{"compound": "parallel bilayer of SnSe2 sliding from AbC AbC to AbC BcA stacking", "system": "registry given bottom first, anions in caps", "method": "optB86b-vdW", "remark": "not checked against measurements; sensitive to the choice of valence shells", "interlayer binding energy (in AbC AbC stacking) [meV/Å²]": 21.40, "sliding barrier (out of AbC AbC stacking) [meV per unit cell]": 40.26, "sliding barrier per area (out of AbC AbC stacking) [meV/Å²]": 3.168, "sliding barrier (out of AbC BcA stacking) [meV per unit cell]": 5.25, "peak interlayer shear stress (out of AbC AbC stacking) [MPa]": 556}
{"compound": "bilayer of WSSe (S-W-Se from the bottom) on WSe2 sliding from AbA BaB to AbA CbC stacking", "system": "stacking sequence read from the bottom up, capital letters denote anions, lattice-matched by strain", "method": "optB86b-vdW", "remark": "not checked against measurements; sensitive to the choice of valence shells", "interlayer binding energy (in AbA BaB stacking) [meV/Å²]": 25.12, "sliding barrier (out of AbA BaB stacking) [meV per unit cell]": 23.93, "sliding barrier per area (out of AbA BaB stacking) [meV/Å²]": 2.597, "sliding barrier (out of AbA CbC stacking) [meV per unit cell]": 5.25, "peak interlayer shear stress (out of AbA BaB stacking) [MPa]": 564}
{"compound": "parallel-stacked bilayer H-MoTe2 sliding from AbA BcB to AbA CaC", "system": "biaxial strain ε = -4%, site order: bottom to top, uppercase = anion", "method": "DFT (LDA)", "remark": "not checked against measurements; the LDA lacks long-range dispersion", "interlayer binding energy [meV/Å²]": 12.94}
{"compound": "7-layer MoS2 with AbA BcB CaC AbA BcB CaC AbA stacking", "system": "registry given bottom first, anions in caps", "method": "r2SCAN+rVV10", "remark": "not checked against measurements", "interlayer binding energy (per interface) [meV/Å²]": 22.20}
{"compound": "5-layer stack of WSe2 in AbA BcB AbA BcB CbC stacking", "system": "registry given bottom first, anions in caps", "method": "r2SCAN+rVV10", "remark": "not checked against measurements", "interlayer binding energy (per interface) [meV/Å²]": 22.04, "electrostatic potential step (vacuum above minus below) [mV]": -48.2, "out-of-plane 2D polarization (positive upward) [pC/m]": -0.427}
{"compound": "a 4-layer stack of MoSe2 in AbA CaC AcA CaC stacking", "system": "sites lettered from the bottom, anions in capitals", "method": "DFT (LDA)", "remark": "not checked against measurements; the LDA lacks long-range dispersion", "interlayer binding energy (per interface) [meV/Å²]": 13.34}
{"compound": "ML AlS (GaSe prototype) atop polar ML α-In2Se3", "system": "2×2 on √3×√3 cells, rotated by 30°, the polar layer strained to fit, the polar layer's dipole away from GaSe-type AlS, which lies on its sixfold side", "method": "r2SCAN+rVV10", "remark": "not checked against measurements", "interlayer binding energy [meV/Å²]": 12.00, "interlayer spacing between the facing atomic planes [Å]": 3.460, "electrostatic potential step (vacuum above minus below) [V]": -1.216, "electron transfer from the polar layer to GaSe-type AlS [×10¹² cm⁻²]": -2.48}
{"compound": "a parallel bilayer of InSe sliding from AbbA BccB to AbbA CaaC stacking", "system": "at -4% biaxial strain, sites lettered from the bottom, anions in capitals", "method": "DFT (LDA)", "remark": "not checked against measurements; the LDA lacks long-range dispersion", "interlayer binding energy [meV/Å²]": 9.64}
{"compound": "an antiparallel bilayer of CdI2-type CaCl2 on InSe sliding from AbbA BaC to AbbA CbA stacking", "system": "sites lettered from the bottom, anions in capitals, strained to a common lattice", "method": "optB86b-vdW", "remark": "not checked against measurements; sensitive to the choice of valence shells", "interlayer binding energy (in AbbA BaC stacking) [meV/Å²]": 15.30, "sliding barrier (out of AbbA BaC stacking) [meV per unit cell]": 18.47, "sliding barrier per area (out of AbbA BaC stacking) [meV/Å²]": 1.309, "sliding barrier (out of AbbA CbA stacking) [meV per unit cell]": 14.70, "peak interlayer shear stress (out of AbbA BaC stacking) [MPa]": 273}
{"compound": "bilayer of MoSSe (Se-Mo-S from the bottom) on MoSe2 sliding from AbA BaB to AbA CbC stacking", "system": "stacking sequence read from the bottom up, capital letters denote anions, lattice-matched by strain", "method": "r2SCAN+rVV10", "remark": "not checked against measurements", "interlayer binding energy (in AbA BaB stacking) [meV/Å²]": 21.75, "sliding barrier (out of AbA BaB stacking) [meV per unit cell]": 25.50, "sliding barrier per area (out of AbA BaB stacking) [meV/Å²]": 2.758, "sliding barrier (out of AbA CbC stacking) [meV per unit cell]": 3.45, "peak interlayer shear stress (out of AbA BaB stacking) [MPa]": 576}
{"compound": "bilayer of α-In2Se3-type In2S3 (fourfold side up) on α-In2Se3-type In2S3 (fourfold side down) sliding from AbBcA BaCcB to AbBcA CbAaC stacking", "system": "registry given bottom first, anions in caps", "method": "optB86b-vdW", "remark": "not checked against measurements; a layer's own planes slip at some shifts, so it may keep its form only by symmetry; sensitive to the choice of valence shells", "interlayer binding energy [meV/Å²]": 19.88, "peak interlayer shear stress [MPa]": 391}
{"compound": "5-layer stack of BN in Ab Ca Ab Ca Ac stacking", "system": "registry given bottom first, anions in caps", "method": "r2SCAN+rVV10", "remark": "not checked against measurements", "interlayer binding energy (per interface) [meV/Å²]": 21.50, "electrostatic potential step (vacuum above minus below) [mV]": -120.5, "out-of-plane 2D polarization (positive upward) [pC/m]": -1.067}